Relaxed structures from a DFT study of these cases:
- an O vacancy with added 2 H near the interface of SiO2 on GaN(1-100)
- an O vacancy near the interface of SiO2 on GaN(1-100)

They can include metastable forms and reference structures, such as a clean host or a free molecule. Learned potentials proposed many of the starting structures, and made any amorphous part.

A periodic cell (Ga80H6N80O69Si35, charge +4), relaxed in r2SCAN:
270
Lattice="12.7344 0 0 0 10.3688 0 -0.7418 0.9081 25.2844" pbc="T T T"
N 10.905 4.707 0.425
Ga 10.919 2.732 0.582
N 4.587 4.826 0.636
Ga 10.951 7.939 0.631
Ga 1.406 8.045 0.591
N 10.869 9.892 0.627
N 1.476 10.033 0.6
Ga 1.422 2.796 0.68
N 7.726 4.625 0.719
N 1.412 4.748 0.672
Ga 7.751 8.015 0.692
Ga 4.608 2.873 0.794
Ga 4.559 8.048 0.777
N 4.633 10.003 0.826
Ga 7.744 2.703 0.932
N 7.711 9.976 0.909
Ga 12.535 0.241 1.474
Ga 9.355 5.37 1.543
Ga 12.498 5.43 1.453
N 12.525 2.19 1.574
Ga 6.179 5.427 1.649
Ga 2.986 5.481 1.582
N 9.363 7.316 1.629
N 12.563 7.378 1.589
Ga 9.363 0.212 1.705
Ga 3 0.278 1.68
N 2.997 2.228 1.69
N 9.419 2.158 1.724
N 2.932 7.42 1.675
N 6.166 7.367 1.687
Ga 6.16 0.263 1.827
N 6.128 2.203 1.837
Ga 12.532 2.828 3.399
N 3 4.814 3.447
N 9.374 4.78 3.432
N 12.534 4.791 3.359
Ga 9.376 7.981 3.45
Ga 12.556 8.016 3.409
N 12.551 9.978 3.38
Ga 9.393 2.826 3.505
Ga 2.993 2.858 3.491
N 6.18 4.806 3.51
Ga 2.966 8.032 3.488
Ga 6.18 8.007 3.508
N 9.377 9.936 3.529
N 2.991 9.986 3.51
Ga 6.174 2.856 3.597
N 6.172 9.954 3.62
Ga 1.381 5.441 4.314
Ga 10.972 5.431 4.322
Ga 7.796 0.238 4.438
Ga 10.987 0.233 4.362
Ga 1.377 0.259 4.352
Ga 4.566 0.256 4.445
N 1.38 2.214 4.389
N 10.983 2.188 4.417
Ga 7.798 5.434 4.379
Ga 4.579 5.454 4.382
N 1.381 7.388 4.428
N 4.562 7.396 4.442
N 7.788 7.377 4.429
N 10.984 7.378 4.401
N 4.562 2.21 4.472
N 7.8 2.197 4.461
Ga 1.395 2.847 6.199
Ga 10.962 2.839 6.216
N 1.409 4.807 6.218
N 10.971 4.797 6.213
Ga 1.406 8.04 6.236
Ga 7.795 8.033 6.24
Ga 10.981 8.031 6.215
N 1.403 9.99 6.232
N 10.98 9.98 6.241
Ga 4.593 2.853 6.262
Ga 7.8 2.85 6.259
N 4.61 4.809 6.261
N 7.804 4.805 6.257
Ga 4.589 8.042 6.254
N 4.581 9.987 6.296
N 7.792 9.981 6.293
Ga 2.983 0.262 7.147
Ga 9.4 5.449 7.142
Ga -0.191 5.454 7.086
Ga 3.014 5.461 7.084
Ga 6.215 5.459 7.139
Ga -0.175 10.623 7.138
Ga 6.189 0.264 7.155
Ga 9.392 0.261 7.151
N -0.187 2.209 7.159
N 2.982 2.218 7.165
N 6.198 2.222 7.191
N 9.385 2.216 7.21
N -0.16 7.395 7.227
N 2.987 7.402 7.236
N 6.186 7.404 7.191
N 9.402 7.397 7.176
Ga -0.213 2.846 8.946
Ga 3.009 2.849 8.953
Ga 6.216 2.88 8.985
Ga 9.372 2.866 9.019
N -0.167 4.808 9.025
N 3.039 4.813 9.027
N 6.236 4.835 9.029
N 9.431 4.817 9.029
Ga -0.172 8.06 9.039
Ga 6.208 8.065 8.995
Ga 9.409 8.059 8.975
N -0.164 9.995 9.018
N 3.001 10.006 9.024
N 6.186 10.009 9.017
N 9.384 10.011 9.021
Ga 3.034 8.073 9.05
Ga 1.434 5.574 9.608
N 1.387 2.221 9.85
N 4.607 2.236 9.888
Ga 4.653 5.501 9.872
Ga 7.852 5.464 9.911
N 7.816 7.413 9.899
Ga 1.42 10.59 9.935
Ga 4.601 10.641 9.917
Ga 10.976 10.637 9.914
Ga 7.774 10.676 9.892
N 10.969 2.233 9.961
N 7.765 2.265 10.008
Ga 10.994 5.464 9.964
N 4.607 7.438 10.022
N 10.997 7.403 9.977
N 1.458 7.393 10.138
Ga 1.347 2.744 11.616
Ga 4.575 2.861 11.659
Ga 7.849 8.134 11.655
N 7.749 10.077 11.728
Ga 7.746 2.889 11.845
Ga 10.949 2.882 11.76
N 4.691 4.849 11.76
N 7.907 4.831 11.821
Ga 11.004 8.04 11.779
Ga 4.673 8.151 11.833
N 1.432 9.981 11.8
N 10.981 9.987 11.753
N 4.585 10.061 11.781
N 11.077 4.838 11.856
Ga 1.445 8.073 12.028
N 2.953 2.206 12.498
Ga 6.316 5.549 12.566
Ga 3.208 5.647 12.59
N 6.321 7.454 12.636
Ga 9.37 10.636 12.629
N -0.176 2.177 12.672
N 9.363 2.209 12.686
N 1.696 4.528 12.745
N 9.38 7.465 12.687
Ga -0.187 10.543 12.719
Ga 9.458 5.506 12.809
Ga 3.01 10.627 12.8
Ga 6.175 10.634 12.751
N 6.036 2.278 12.876
Ga -0.1 5.414 12.912
N -0.168 7.341 12.936
N 3.186 7.461 13.116
H 9.41 2.476 13.671
Si 2.566 3.244 13.801
O 9.205 9.822 14.227
Si -0.111 2.728 14.314
O 6.347 4.592 14.255
Si 6.427 8.046 14.309
Si 9.276 8.231 14.298
O -0.15 9.636 14.303
O 6.138 9.615 14.271
H 2.95 10.414 14.303
Si 5.569 3.115 14.355
O 3.996 3.638 14.436
O 12.131 4.329 14.427
H 11.114 4.545 14.606
O 9.72 4.97 14.641
Si 12.213 8.103 14.556
O 1.439 2.721 14.812
Si 3.68 7.47 14.922
O 7.885 7.616 14.911
H 6.991 4.68 15.034
O 5.272 7.104 14.955
O 10.663 7.779 14.967
O 11.576 1.809 15.071
O 5.942 2.411 15.726
O 2.919 6.273 15.714
O 0.235 7.32 15.725
O 3.636 8.88 15.697
O 7.818 4.046 16.188
Si 9.356 4.611 16.228
O 10.349 3.421 16.626
Si 11.269 2.096 16.657
Si 7.04 2.765 16.899
O 8.014 1.512 17.035
O 10.511 0.856 17.307
O -0.031 2.416 17.28
Si 3.833 9.075 17.335
O 9.416 5.722 17.353
Si 2.787 6.251 17.398
Si 0.086 7.447 17.372
O 0.327 9.019 17.641
O 2.699 10.173 17.683
O 1.241 6.411 17.834
O 3.611 7.554 17.874
O 3.399 4.911 18.031
O 11.428 7.066 18.047
O 5.229 9.536 18.003
Si 9.12 1.054 18.14
O 6.422 3.22 18.284
Si 1.376 9.827 18.568
Si 10.049 6.483 18.663
O 8.719 10.052 18.793
Si 0.409 2.332 18.857
O 1.676 3.256 19.049
O 8.923 7.544 19.083
O 0.738 0.79 19.184
O 9.34 2.261 19.194
Si 3.072 3.963 19.336
O 4.212 2.844 19.518
Si 5.583 9.831 19.6
O 6.091 0.996 19.677
Si 5.79 2.57 19.655
O 11.895 2.872 19.701
O 1.851 8.784 19.675
Si 8.443 8.875 19.859
O 10.395 5.594 19.97
O 6.828 8.898 20.099
Si 10.507 2.355 20.349
O 4.226 9.688 20.486
O 2.951 4.808 20.693
O 10.764 0.854 20.834
Si 2.924 8.773 20.884
O 6.472 3.235 20.952
O 3.519 7.309 21.038
O 8.128 5.295 21.17
O 5.426 5.6 21.189
O 9.364 9.063 21.186
O 10.026 3.442 21.428
Si 9.724 5.036 21.356
Si 3.858 5.841 21.533
Si 6.693 4.694 21.625
O 12.024 9.002 21.744
Si 10.657 9.893 21.754
O 2.015 9.184 22.129
O 10.325 5.703 22.73
Si 0.534 9.308 22.783
O 3.477 5.717 23.113
O 0.289 10.896 23.113
O 6.717 4.679 23.238
O 10.512 10.449 23.254
O 2.632 0.878 23.84
O 8.214 11.034 23.823
O 5.433 11.057 23.886
O 8.277 6.635 23.963
Si 9.882 6.462 24.107
O 5.618 6.824 24.123
O 0.519 8.441 24.142
Si 9.747 1.045 24.263
Si 1.101 1.294 24.251
Si 6.906 5.887 24.278
O 10.094 2.61 24.353
O 0.806 2.859 24.366
Si 4.028 6.593 24.354
O 10.464 7.92 24.355
Si 6.864 1.159 24.543
Si 4.036 1.294 24.492
O 4.085 2.889 24.541
O 3.44 8.066 24.513
H 7.047 8.717 24.472
O 6.958 2.73 24.67
H 0.705 5.99 24.987

A periodic cell (Ga80H6N80O69Si35, charge +4), relaxed in r2SCAN:
270
Lattice="12.7344 0 0 0 10.3688 0 -0.7418 0.9081 25.2844" pbc="T T T"
N 10.9 4.707 0.417
Ga 10.918 2.732 0.575
N 4.584 4.83 0.631
Ga 10.95 7.938 0.625
Ga 1.405 8.046 0.588
N 10.87 9.892 0.619
N 1.477 10.034 0.592
Ga 1.421 2.797 0.672
N 7.72 4.63 0.713
N 1.41 4.75 0.665
Ga 7.75 8.018 0.689
Ga 4.607 2.875 0.79
Ga 4.557 8.052 0.774
N 4.633 10.007 0.82
Ga 7.744 2.707 0.927
N 7.711 9.981 0.903
Ga 12.496 5.43 1.448
Ga 12.535 0.242 1.468
Ga 9.353 5.373 1.539
N 12.525 2.192 1.567
Ga 6.175 5.432 1.647
Ga 2.982 5.483 1.579
N 9.362 7.319 1.623
N 12.561 7.38 1.583
Ga 9.365 0.215 1.7
Ga 3 0.281 1.675
N 2.996 2.231 1.684
N 9.419 2.161 1.717
N 2.931 7.423 1.671
N 6.164 7.372 1.682
Ga 6.161 0.267 1.822
N 6.128 2.207 1.83
Ga 12.534 2.831 3.393
N 3 4.818 3.441
N 9.375 4.783 3.425
N 12.534 4.794 3.352
Ga 9.377 7.985 3.446
Ga 12.556 8.019 3.405
N 12.553 9.981 3.374
Ga 9.396 2.83 3.5
Ga 2.994 2.861 3.486
N 6.18 4.81 3.504
Ga 2.966 8.036 3.485
Ga 6.181 8.012 3.505
N 9.38 9.94 3.523
N 2.993 9.991 3.504
Ga 6.176 2.86 3.591
N 6.175 9.958 3.615
Ga 1.379 0.262 4.348
Ga 1.381 5.444 4.311
Ga 10.973 5.435 4.318
Ga 7.799 0.242 4.435
Ga 10.99 0.237 4.359
Ga 4.568 0.261 4.441
N 1.382 2.218 4.384
N 10.987 2.192 4.412
Ga 7.8 5.438 4.373
Ga 4.579 5.458 4.378
N 1.382 7.392 4.424
N 4.563 7.401 4.437
N 7.789 7.382 4.423
N 10.986 7.382 4.395
N 4.564 2.214 4.465
N 7.803 2.201 4.454
Ga 10.969 2.844 6.213
Ga 1.398 2.852 6.195
N 1.411 4.812 6.213
N 7.808 4.81 6.246
N 10.974 4.802 6.206
Ga 1.409 8.045 6.233
Ga 7.799 8.038 6.236
Ga 10.985 8.036 6.211
N 1.407 9.995 6.227
N 10.987 9.986 6.238
Ga 4.597 2.858 6.255
Ga 7.806 2.856 6.253
N 4.611 4.814 6.254
Ga 4.592 8.048 6.251
N 4.585 9.993 6.29
N 7.797 9.987 6.288
Ga -0.169 0.26 7.138
Ga 2.987 0.266 7.144
Ga 9.399 0.267 7.149
Ga -0.189 5.458 7.085
Ga 3.015 5.467 7.08
Ga 6.219 5.465 7.128
Ga 9.403 5.455 7.137
Ga 6.194 0.269 7.15
N -0.18 2.215 7.159
N 2.987 2.223 7.16
N 6.202 2.227 7.182
N 9.39 2.222 7.202
N -0.156 7.4 7.224
N 2.991 7.408 7.233
N 6.189 7.411 7.186
N 9.405 7.404 7.17
Ga -0.205 2.851 8.949
Ga 3.017 2.858 8.946
Ga 6.225 2.887 8.975
Ga 9.386 2.877 9.011
N -0.165 4.814 9.02
N 3.042 4.822 9.023
N 6.24 4.84 9.01
N 9.431 4.827 9.017
Ga -0.171 8.066 9.036
Ga 6.216 8.074 8.991
Ga 9.415 8.067 8.972
N -0.153 10.001 9.018
N 3.008 10.011 9.02
N 6.193 10.017 9.012
N 9.395 10.019 9.019
Ga 3.039 8.078 9.05
Ga 1.431 5.581 9.605
N 1.407 2.224 9.852
N 4.616 2.241 9.884
Ga 4.666 5.509 9.858
Ga 7.851 5.475 9.904
N 7.821 7.424 9.894
Ga 1.429 10.591 9.94
Ga 4.607 10.646 9.912
Ga 10.987 10.647 9.919
Ga 7.784 10.681 9.888
N 10.977 2.242 9.96
N 7.774 2.27 9.994
Ga 10.991 5.471 9.967
N 4.613 7.444 10.021
N 11 7.413 9.971
N 1.467 7.399 10.141
Ga 1.354 2.738 11.616
Ga 4.588 2.888 11.642
N 4.694 4.861 11.746
Ga 7.859 8.138 11.655
N 7.759 10.087 11.726
Ga 7.782 2.919 11.814
Ga 10.967 2.903 11.765
N 7.892 4.849 11.79
N 11.052 4.851 11.839
Ga 11.007 8.047 11.778
Ga 4.69 8.156 11.834
N 1.449 9.995 11.812
N 10.998 9.996 11.756
N 4.59 10.068 11.776
Ga 1.423 8.081 12.032
N 3.002 2.241 12.544
Ga 3.18 5.671 12.486
Ga 6.325 5.544 12.615
N 6.33 7.464 12.646
Ga 9.385 10.65 12.626
N -0.159 2.182 12.664
N 9.372 2.222 12.678
N 1.697 4.547 12.733
N 9.385 7.486 12.685
Ga -0.179 10.565 12.742
Ga 6.184 10.632 12.736
Ga 9.444 5.513 12.804
Ga 3.027 10.634 12.815
N 6.042 2.278 12.867
N -0.175 7.333 12.928
Ga -0.185 5.391 13.007
N 3.194 7.445 13.124
H 9.428 2.507 13.659
Si 2.485 3.288 13.774
O 9.237 9.843 14.226
Si -0.133 2.799 14.313
Si 5.704 3.151 14.315
O 6.327 4.622 14.263
Si 6.445 8.075 14.311
Si 9.295 8.249 14.298
O -0.103 9.617 14.303
O 6.118 9.64 14.272
H 2.993 10.416 14.317
O 12.136 4.324 14.423
Si 12.231 8.091 14.542
O 3.938 3.724 14.558
O 9.357 5.106 14.596
O 1.443 2.702 14.819
Si 3.702 7.423 14.903
O 7.895 7.687 14.934
O 11.635 1.756 15.044
O 5.301 7.131 14.975
O 10.681 7.793 14.975
H 3.855 4.451 15.239
H 7.18 4.563 15.547
O 5.923 2.442 15.724
O 3.065 6.128 15.724
O 0.269 7.274 15.687
O 3.557 8.804 15.709
Si 9.373 4.662 16.127
O 7.72 4.134 16.297
O 10.161 3.317 16.432
Si 11.206 2.096 16.574
Si 6.972 2.738 16.954
O 7.988 1.533 17.054
O 10.486 0.84 17.252
O -0.18 2.56 17.295
O 9.501 5.67 17.339
Si 0.123 7.402 17.33
Si 3.827 9.041 17.332
Si 2.838 6.201 17.423
O 0.363 8.976 17.578
O 2.719 10.161 17.681
O 1.284 6.364 17.793
O 3.633 7.519 17.889
O 5.233 9.51 17.981
Si 9.132 1.057 18.128
O 3.447 4.86 18.061
O 11.489 7.024 18.056
O 6.338 3.185 18.322
Si 1.361 9.827 18.519
Si 10.093 6.462 18.647
Si 0.352 2.359 18.824
O 8.712 10.072 18.799
O 1.659 3.24 18.986
O 8.972 7.55 19.02
O 0.674 0.797 19.053
O 9.384 2.278 19.158
Si 3.051 3.906 19.358
O 4.16 2.76 19.568
Si 5.587 9.776 19.586
O 6.078 0.949 19.702
Si 5.743 2.513 19.708
O 1.814 8.816 19.663
O 11.924 2.874 19.793
Si 8.463 8.854 19.829
O 10.382 5.583 19.973
O 6.844 8.846 20.058
Si 10.505 2.352 20.362
O 4.232 9.611 20.468
O 2.92 4.744 20.715
O 10.728 0.839 20.825
Si 2.896 8.743 20.861
O 6.435 3.21 20.979
O 3.432 7.25 20.978
O 8.095 5.281 21.149
O 5.388 5.578 21.177
O 9.37 9.029 21.167
O 9.98 3.429 21.43
Si 9.694 5.027 21.352
Si 3.817 5.812 21.528
Si 6.664 4.685 21.625
O 12.024 8.999 21.736
Si 10.649 9.877 21.748
O 2.014 9.163 22.122
O 10.299 5.695 22.721
Si 0.533 9.303 22.778
O 3.456 5.725 23.112
O 0.294 10.893 23.103
O 6.699 4.684 23.234
O 10.506 10.44 23.245
O 2.634 0.879 23.831
O 8.213 11.036 23.814
O 5.434 11.064 23.879
O 8.266 6.638 23.953
Si 9.871 6.46 24.101
O 5.607 6.827 24.11
O 0.515 8.439 24.139
Si 1.103 1.292 24.244
Si 9.748 1.042 24.257
O 10.099 2.606 24.345
Si 6.896 5.893 24.275
O 10.457 7.918 24.345
O 0.807 2.857 24.358
Si 4.019 6.599 24.351
Si 6.865 1.164 24.537
Si 4.035 1.297 24.487
O 4.083 2.893 24.534
O 3.434 8.072 24.508
H 7.041 8.719 24.468
O 6.964 2.735 24.662
H 0.703 5.993 24.981

A periodic cell (Ga80H6N80O69Si35, charge +4), relaxed in r2SCAN:
270
Lattice="12.7344 0 0 0 10.3688 0 -0.7418 0.9081 25.2844" pbc="T T T"
N 10.913 4.706 0.404
Ga 10.927 2.733 0.574
N 4.597 4.823 0.633
Ga 10.957 7.936 0.616
Ga 1.412 8.049 0.591
N 10.877 9.892 0.62
N 1.484 10.038 0.589
Ga 1.431 2.8 0.673
N 7.733 4.626 0.701
N 1.421 4.751 0.661
Ga 7.759 8.011 0.682
Ga 4.617 2.87 0.791
Ga 4.566 8.043 0.761
N 4.641 10.001 0.813
Ga 7.753 2.703 0.926
N 7.72 9.973 0.897
Ga 12.506 5.431 1.443
Ga 12.542 0.244 1.47
Ga 9.364 5.371 1.53
N 12.534 2.194 1.563
Ga 6.189 5.428 1.643
Ga 2.993 5.483 1.576
N 9.372 7.317 1.615
N 12.568 7.381 1.576
Ga 9.37 0.214 1.699
Ga 3.01 0.28 1.673
N 3.005 2.23 1.681
N 9.428 2.16 1.715
N 2.941 7.423 1.663
N 6.172 7.368 1.673
Ga 6.169 0.262 1.818
N 6.138 2.202 1.828
N 12.541 4.798 3.344
Ga 12.541 2.834 3.392
N 3.007 4.82 3.436
N 9.382 4.785 3.416
Ga 9.384 7.986 3.44
Ga 12.562 8.021 3.4
N 12.56 9.984 3.37
Ga 9.403 2.832 3.498
Ga 3.001 2.863 3.484
N 6.189 4.81 3.498
Ga 2.975 8.038 3.48
Ga 6.187 8.011 3.498
N 9.385 9.941 3.52
N 2.999 9.992 3.499
Ga 6.183 2.86 3.589
N 6.18 9.958 3.609
Ga 1.385 0.266 4.345
Ga 1.387 5.448 4.306
Ga 10.979 5.438 4.312
Ga 7.804 0.244 4.432
Ga 10.996 0.24 4.356
Ga 4.574 0.263 4.438
N 1.389 2.222 4.38
N 7.809 2.203 4.45
N 10.994 2.196 4.408
Ga 7.807 5.44 4.368
Ga 4.587 5.46 4.373
N 1.388 7.396 4.416
N 4.57 7.403 4.43
N 7.795 7.384 4.415
N 10.992 7.385 4.389
N 4.57 2.217 4.462
Ga 1.405 2.858 6.193
Ga 7.808 2.861 6.25
Ga 10.974 2.85 6.21
N 1.415 4.819 6.204
N 4.616 4.82 6.246
N 7.812 4.815 6.238
N 10.979 4.808 6.198
Ga 7.802 8.043 6.23
Ga 10.988 8.042 6.207
Ga 1.414 8.051 6.227
Ga 4.597 8.053 6.245
N 1.413 10.002 6.221
N 10.991 9.992 6.232
Ga 4.601 2.864 6.253
N 4.589 9.998 6.285
N 7.8 9.992 6.282
Ga -0.164 0.268 7.133
Ga 2.992 0.274 7.141
Ga 6.197 0.276 7.149
Ga 9.401 0.273 7.143
Ga -0.186 5.465 7.078
Ga 3.019 5.474 7.072
Ga 6.224 5.47 7.125
Ga 9.406 5.461 7.131
N -0.174 2.223 7.155
N 2.993 2.231 7.159
N 6.205 2.234 7.18
N 9.395 2.228 7.193
N -0.152 7.408 7.217
N 2.995 7.416 7.225
N 6.193 7.417 7.179
N 9.408 7.411 7.163
Ga -0.199 2.863 8.944
Ga 3.025 2.868 8.948
Ga 6.225 2.895 8.977
Ga 9.383 2.886 9.001
N -0.164 4.825 9.01
N 3.042 4.832 9.007
N 6.243 4.849 9.003
N 9.434 4.836 9.006
Ga -0.169 8.077 9.031
Ga 3.043 8.088 9.043
Ga 6.218 8.082 8.987
Ga 9.413 8.076 8.967
N -0.15 10.012 9.011
N 3.012 10.022 9.015
N 6.193 10.026 9.007
N 9.395 10.028 9.01
Ga 1.434 5.592 9.591
Ga 4.666 5.518 9.849
N 1.411 2.24 9.855
N 4.617 2.253 9.897
N 10.979 2.252 9.944
Ga 7.855 5.484 9.904
N 7.822 7.434 9.889
Ga 1.433 10.606 9.932
Ga 4.61 10.658 9.913
Ga 7.784 10.69 9.885
Ga 10.985 10.657 9.906
N 7.778 2.278 9.984
Ga 10.989 5.484 9.958
N 11.001 7.426 9.963
N 4.614 7.456 10.012
N 1.467 7.409 10.131
Ga 1.376 2.766 11.618
Ga 4.603 2.897 11.667
Ga 10.956 2.926 11.739
N 4.685 4.869 11.718
Ga 7.853 8.141 11.656
N 10.993 10.008 11.741
N 7.758 10.092 11.72
Ga 7.777 2.933 11.808
N 7.901 4.862 11.78
N 11.054 4.871 11.828
Ga 10.995 8.058 11.77
Ga 4.694 8.167 11.827
N 1.452 10.007 11.8
N 4.593 10.081 11.775
Ga 1.432 8.093 12.021
Ga 3.19 5.669 12.491
N -0.164 2.193 12.642
N 3.002 2.248 12.568
Ga 6.32 5.544 12.607
N 6.322 7.469 12.641
Ga 9.38 10.664 12.614
N 9.377 2.236 12.661
N 1.7 4.547 12.743
N 9.382 7.496 12.687
Ga -0.179 10.572 12.708
Ga 6.191 10.651 12.743
Ga 9.435 5.515 12.838
Ga 3.031 10.642 12.811
N 6.079 2.292 12.864
N -0.175 7.37 12.926
Ga -0.186 5.431 12.976
N 3.18 7.454 13.109
H 9.409 2.539 13.637
Si 2.499 3.298 13.803
Si -0.154 2.842 14.247
O 6.293 4.673 14.219
O 9.238 9.866 14.22
Si 5.811 3.182 14.339
Si 6.431 8.077 14.308
Si 9.284 8.267 14.294
O 6.103 9.644 14.265
O -0.125 9.671 14.299
H 2.969 10.402 14.309
O 12.175 4.367 14.4
Si 12.219 8.138 14.533
O 3.925 3.725 14.586
O 9.483 5.093 14.612
O 1.413 2.71 14.841
Si 3.674 7.437 14.889
O 7.887 7.707 14.926
O 5.268 7.16 14.976
O 10.678 7.832 14.973
O 11.64 1.836 15.076
H 3.872 4.454 15.256
O 5.918 2.377 15.704
O 3.004 6.146 15.695
O 0.271 7.364 15.698
O 3.503 8.805 15.721
Si 9.329 4.621 16.14
O 7.982 3.734 16.189
Si 11.216 2.185 16.589
O 10.538 3.607 16.63
H 0.817 2.322 16.674
Si 7.046 2.649 16.891
O 7.874 1.292 17.12
O 10.491 0.979 17.304
O 0.061 2.312 17.293
O 9.252 5.682 17.339
Si 0.032 7.366 17.329
Si 3.77 9.002 17.343
Si 2.76 6.18 17.379
O 0.239 8.916 17.747
O 2.619 10.086 17.718
O 1.204 6.325 17.767
O 11.37 6.921 17.945
O 3.574 7.472 17.886
O 3.325 4.801 17.99
O 5.167 9.483 17.993
Si 9.079 0.995 18.151
O 6.385 3.172 18.246
Si 9.985 6.386 18.609
Si 1.332 9.691 18.633
O 8.894 9.95 18.801
Si 0.419 2.217 19.007
O 1.674 3.15 19.13
O 8.917 7.463 19.132
O 9.235 2.204 19.22
O 0.704 11.044 19.258
Si 3.069 3.927 19.364
O 6.079 0.962 19.641
Si 5.805 2.54 19.637
O 4.216 2.832 19.569
O 11.798 2.791 19.572
Si 5.576 9.798 19.574
O 1.865 8.665 19.719
O 10.387 5.51 19.921
Si 8.473 8.818 19.869
O 6.849 8.893 20.048
Si 10.426 2.306 20.338
O 4.228 9.67 20.478
O 2.913 4.845 20.663
O 10.751 0.825 20.831
O 6.51 3.183 20.935
Si 2.952 8.745 20.922
O 3.591 7.308 21.118
O 8.129 5.259 21.156
O 5.412 5.511 21.163
O 9.357 9.023 21.221
Si 9.727 5.013 21.333
O 10.039 3.413 21.422
Si 6.703 4.644 21.615
Si 3.867 5.809 21.551
O 12.036 9.002 21.737
Si 10.65 9.865 21.767
O 2.026 9.202 22.133
O 10.332 5.695 22.698
Si 0.54 9.318 22.784
O 3.478 5.667 23.124
O 0.3 10.909 23.098
O 6.72 4.657 23.225
O 10.525 10.446 23.255
O 2.641 0.888 23.828
O 8.224 11.033 23.809
O 8.281 6.615 23.928
O 5.442 11.06 23.873
Si 9.887 6.454 24.084
O 5.619 6.803 24.087
O 0.522 8.449 24.138
Si 1.11 1.3 24.246
Si 9.755 1.045 24.262
O 10.103 2.61 24.342
Si 6.912 5.873 24.26
Si 4.034 6.573 24.35
O 10.46 7.917 24.331
O 0.815 2.866 24.354
Si 6.875 1.156 24.534
Si 4.046 1.296 24.485
O 4.098 2.891 24.532
O 3.446 8.048 24.497
H 7.049 8.703 24.462
O 6.974 2.726 24.664
H 0.715 5.992 24.977
